{"compound": "CsRb₅C₂O₆F₂", "space_group": "#6", "method": "r2SCAN", "cell volume per atom [Å³/atom]": 19.2}
{"compound": "CaFe2Si2", "space_group": "I4/mmm", "method": "PBEsol", "cell volume per atom [Å³/atom]": 14.8}
{"compound": "TaHfSi₂P₂", "space_group": "#99", "method": "BEEF-vdW", "cell volume per atom [Å³/atom]": 15.9}
{"compound": "Cd₄SbAsI₂", "space_group": "#82", "method": "r2SCAN", "cell volume per atom [Å³/atom]": 36.0}